{"formula": "Nb2Se", "sg": "C2/m", "case": "(100) facet, thickness t = 6.9 Å", "xc": "MACE-MPA-0 (machine-learned potential)", "surface formation energy [J m-2]": 0.98}
{"formula": "KMnTe2", "sg": "I-4m2", "case": "(100) facet, thickness t = 4.3 Å", "xc": "DFT-PBEsol", "surface formation energy [J m-2]": 0.38}
{"formula": "CaCuSb", "sg": "P63/mmc", "case": "(11-20) surface, 6.6 Å film", "xc": "DFT-r2SCAN", "surface formation energy [J m-2]": 0.97}
{"formula": "W2Mo5", "sg": "I4/mmm", "case": "(001) facet, thickness t = 11.0 Å", "xc": "rVV10", "remark": "doubtful: it includes the strain energy of another functional's geometry", "surface formation energy [J m-2]": 3.56}
{"formula": "ZnSnAsSb", "sg": "Cc", "case": "(010) facet, thickness t = 12.9 Å", "xc": "r2SCAN+SOC", "remark": "doubtful: it includes the strain energy of another functional's geometry", "surface formation energy [J m-2]": 0.57}
{"formula": "TiAlN", "sg": "I-4m2", "case": "(100) facet, thickness t = 6.2 Å", "xc": "rMS-RPBEl", "remark": "doubtful: it includes the strain energy of another functional's geometry", "surface formation energy [J m-2]": 0.98}
{"formula": "CoNi2Zn", "sg": "I4/mmm", "case": "(100) facet, thickness t = 3.5 Å", "xc": "r2SCAN+rVV10", "surface formation energy [J m-2]": 2.29}
{"formula": "Li2NiIn", "sg": "F-43m", "case": "(110) facet, thickness t = 6.5 Å", "xc": "DFT-r2SCAN", "surface formation energy [J m-2]": 0.97}
{"formula": "KCaBrI2", "sg": "P21/m", "case": "(010) surface, 6.9 Å film", "xc": "DFT-r2SCAN", "surface formation energy [J m-2]": 0.24}
{"formula": "UPS", "sg": "P4/nmm", "case": "(100) facet, thickness t = 11.1 Å", "xc": "MACE-MPA-0 (machine-learned potential)", "surface formation energy [J m-2]": 1.16}
{"formula": "KIrS2", "sg": "R-3m", "case": "(11-20) facet, thickness t = 3.7 Å", "xc": "DFT-r2SCAN", "surface formation energy [J m-2]": 0.69}
{"formula": "GaAlNSb", "sg": "Cc", "case": "(010) surface, 3.7 Å film", "xc": "DFT-r2SCAN", "surface formation energy [J m-2]": 0.26}